DFT results

We ran CHGNet 0.3.0 (machine-learned potential) on Hf2Ti4NiSb (Pm) and found that its mean atomic volume is 18.1 Å^3/atom. We ran DFT (PBEsol) on Ca8Pd6CuAg (Fmm2) and found that its mean atomic volume is 23.0 Å^3/atom.